| compound | space group | functional | remark | heat of formation [eV per atom] |
|---|---|---|---|---|
| tetragonal Cd5SeTe4 | No. 82 | PET-OMAD-S (machine-learned potential) | - | -0.41 |
| Zn2InGa3O8 | R-3m | r2SCAN+D3(BJ)-ATM | - | -1.95 |
| orthorhombic GaIn3P3As | No. 38 | revTPSS | doubtful: it includes the strain energy of another functional's geometry | -0.19 |
| trigonal Al2WTi3 | No. 164 | MS-PBEl | - | -0.34 |
| MoIr | Cmmm | HSE06 | - | -0.22 |
| CaAgCdSi2 | I-4m2 | mBEEF | - | -0.22 |
| Sc4Fe3RuIn4 | Imm2 | PET-OMat-S (machine-learned potential) | - | -0.18 |
| Cs2AgAuCd2Se4 | C2/m | r²SCAN | - | -0.86 |